With SCAN, we obtain for the Al(Cd) defect in spinel cadmium dichromium tetraoxide in No. 227 (1 out of 4) (remark: doubtful: the moment doesn't fit the electron count, so bands are partly filled on this k-mesh) a net μ_spin per cell of 24.16 μ_B and a maximum local spin moment of 2.894 μ_B.